compound; symmetry; case; functional; remark; result
Cs2Rb2CdP2; No. 166; -; r2SCAN; -; directionally averaged hole effective mass (harmonic mean) 1.408 m0
MgB2SeS3; No. 8; -; r2SCAN; -; "directionally averaged hole effective mass (harmonic mean) 0.591 m0; maximum zone-centre vibrational frequency of the computational cell 775.8 cm-1; mixing energy relative to MgB2S4 and MgB2Se4 in the I4/m structure 3.378 meV/atom"
ScBi2S4Br; No. 12; -; BEEF-vdW; -; "directionally averaged hole effective mass (harmonic mean) 0.743 m0; GH 18.34 GPa; E_Hill 44.90 GPa; Poisson's ratio (Hill) 0.224; isotropic aggregate VP 3.136 km s⁻¹"
Ga2BP3; I-4m2; on the lattice of Al2BP3; PBEsol; -; directionally averaged hole effective mass (harmonic mean) 0.231 m0
MgGe2O5; No. 63; -; HSE06; doubtful; directionally averaged hole effective mass (harmonic mean) 1.250 m0
Al4GaN3O3; No. 25; -; r2SCAN; doubtful; directionally averaged hole effective mass (harmonic mean) 2.014 m0
NaPt2S3; R-3m; -; r2SCAN; -; directionally averaged hole effective mass (harmonic mean) 1.196 m0
ordered AgBr0.75I0.25; No. 121; -; PBEsol; -; "directionally averaged hole effective mass (harmonic mean) 0.438 m0; GH 4.54 GPa; E_Hill 13.06 GPa; elastic stiffness coefficient c11 38.76 GPa; elastic stiffness coefficient c12 34.25 GPa; elastic stiffness coefficient c13 34.19 GPa"
RbKAu2C4; No. 139; -; r2SCAN; -; "directionally averaged hole effective mass (harmonic mean) 0.709 m0; maximum zone-centre vibrational frequency of the computational cell 2027 cm-1; mixing energy relative to KAuC2 and RbAuC2 in the P4/mmm structure 4.965 meV/atom"
KInC2O6; No. 148; -; vdW-DF2; doubtful; directionally averaged hole effective mass (harmonic mean) 4.209 m0
SrZnAs; No. 12; -; r2SCAN+SOC; -; directionally averaged hole effective mass (harmonic mean) 0.675 m0
CuMg2AlS4; I-4; -; TASK; doubtful; directionally averaged hole effective mass (harmonic mean) 2.382 m0
PbB2GeO6; R-3; -; vdW-DF2; -; directionally averaged hole effective mass (harmonic mean) 1.820 m0
half-Heusler ZrPdGe; -; -; PBEsol; -; "directionally averaged hole effective mass (harmonic mean) 0.524 m0; GH 59.37 GPa; E_Hill 156.7 GPa; elastic stiffness coefficient c11 200.9 GPa; elastic stiffness coefficient c12 117.3 GPa"
Ba3Sc4O9; No. 148; -; r2SCAN; doubtful: two programs disagree under PBEsol; directionally averaged hole effective mass (harmonic mean) 1.249 m0
Na3SeO4H; No. 215; -; PBEsol; doubtful; directionally averaged hole effective mass (harmonic mean) 1.734 m0
MgY2O4; No. 74; -; r2SCAN+D3(BJ)-ATM; doubtful; directionally averaged hole effective mass (harmonic mean) 2.058 m0
HgMgZnS2Se; No. 6; -; mBJ; -; directionally averaged hole effective mass (harmonic mean) 0.478 m0
Li4CaSb2; No. 166; -; MS-PBEl; -; directionally averaged hole effective mass (harmonic mean) 0.294 m0
Cs3KAg2P2; Pm; -; PBEsol; -; "directionally averaged hole effective mass (harmonic mean) 1.621 m0; GH 8.06 GPa; E_Hill 21.39 GPa; Poisson's ratio (Hill) 0.327; isotropic aggregate VP 2.596 km s⁻¹"
NaGaSe2; No. 166; -; r2SCAN; -; directionally averaged hole effective mass (harmonic mean) 0.498 m0
GaNbF6; Fm-3m; -; r2SCAN; -; directionally averaged hole effective mass (harmonic mean) 0.981 m0
NaBiSn2O6; No. 146; -; WC; -; directionally averaged hole effective mass (harmonic mean) 1.708 m0
ordered Hf0.5Ti0.5Se2; No. 31; -; SCAN+rVV10; -; directionally averaged hole effective mass (harmonic mean) 0.887 m0
K2Na2SiO4; C2/m; -; SCAN; doubtful; directionally averaged hole effective mass (harmonic mean) 1.051 m0
Mg5VO6; C2/m; -; r2SCAN; doubtful; directionally averaged hole effective mass (harmonic mean) 5.521 m0
RbLiCdS2; No. 119; -; PBEsol; -; "directionally averaged hole effective mass (harmonic mean) 0.685 m0; GH 14.45 GPa; E_Hill 36.86 GPa; elastic stiffness coefficient c11 65.83 GPa; elastic stiffness coefficient c12 9.99 GPa"
Hf2Ti2N4SO; No. 38; -; SCAN; -; directionally averaged hole effective mass (harmonic mean) 0.593 m0
CsLaTi2O6; No. 12; -; HSE06; doubtful; directionally averaged hole effective mass (harmonic mean) 1.147 m0
ZrTiS4Br3Cl; No. 1; -; MS0; -; directionally averaged hole effective mass (harmonic mean) 1.905 m0
Rb4Sn3GeSb2Bi2; No. 8; -; r2SCAN; doubtful: the gap is so narrow that the bands may be inverted; directionally averaged hole effective mass (harmonic mean) 0.246 m0
Cu2InGaO4; P2/m; -; mBJ; doubtful; directionally averaged hole effective mass (harmonic mean) 1.397 m0